With r²SCAN, we obtain for an O atom (bonded to 2 Ga and 1 Zn; 2.81 Å from the defect) at an O vacancy holding one H (charge -1; as H on metal; the missing O was bonded to 2 Ga and 1 Zn; nearest metals Ga at 2.0 Å, Ga at 2.2 Å, In at 2.6 Å, Zn at 2.6 Å and Ga at 3.3 Å) in amorphous InGaZnO4 with a low mass density of 5.24 g cm⁻³ (remark: not checked against measurements; a learned potential made the glass; it may ionize in a larger cell; metals trap two of the electrons, and in HSE06 such forms are almost never as stable as charge +1; without the cell's charged background, about 0.2 eV higher per unit of positive charge; with the core hole its sign may differ) an initial-state O 1s core-level binding energy shift relative to the O average in the defect-free film of 0.26 eV and an initial-state chemical shift of the O 1s XPS binding energy from the same atom's defect-free value of 0.01 eV.